Simulation summary

| crystal | case | method | remark | bond length d_Si–H in the product for the bond formed in the reaction [Å] |
|---|---|---|---|---|
| Si0.5Ge0.5(100)-(2×1), with one Cl on each dimer atom | etch step (*Si)SiCl3 + HCl(g) → *SiH + SiCl4(g) (HCl breaking the last Si-Si back bond; once the site has reacted with 2 HCl), at the Si that starts bonded to Cl at 2.04, Cl at 2.04, Cl at 2.04 and Si at 2.38 Å, whose 2.38 Å bond breaks, 1.22 nm² cell | r2SCAN+rVV10 | includes the strain of a crowded layer; may include the relief of strain in an etched pit; one random arrangement of the alloy | 1.48 |